Calculated properties

compound; space group; system; theory; remark; result
InGaZnO4; P2/m; hydrogen-oxygen pair (H_i–O_i), ordered cation arrangement, net magnetization 1 μB (q = +2), 0 μB (q = +1), local-minimum rather than ground-state structure for q = +1; HISS + one-dimensional multiphonon theory with HSE06 coupling; "the pair isn't bound at some charges; one vibration describes it poorly; such values missed their lab check badly, and real capture can be far faster"; hole trapping cross-section at 300 K, direct multiphonon mechanism, trap charge +1 before capture 2.4e-20 cm²
α-cristobalite SiO2(101) with 4.9 F per nm², after replacing 0.6 O per nm² by 2 F each; -; removal of one surface atom as SiF4(g), 1.63 nm² cell; rev-vdW-DF2//r2SCAN+rVV10; "not checked against measurements; an upper bound"; lowest removal energy found among the sites, with any ligands supplied by the surface 4.64 eV